DFT results

* K3Ta2BS11 [Cc]: r2SCAN+rVV10 E_form -1.02 eV atom⁻¹